Simulation summary

| Crystal | System | Theory | Remark | ⁷¹Ga QCC (C_Q) [MHz] | Asymmetry η_Q of the quadrupole coupling tensor |
|---|---|---|---|---|---|
| amorphous InGaZnO4 of low density (5.24 g/cm³) | Ga atom (neighbours O at 1.82, 1.87, 1.88 and 1.89 Å; nearest metal Zn at 3.10 Å; 2.37 Å from the defect) at interstitial H (charge +1; as a hydroxyl; nearest metals Ga at 2.4 Å, Zn at 2.5 Å, Ga at 2.7 Å, Ga at 3.4 Å and Zn at 3.5 Å) | LAK on r2SCAN geometries | such values missed their lab check; a learned potential made the glass | 11.6 | 0.72 |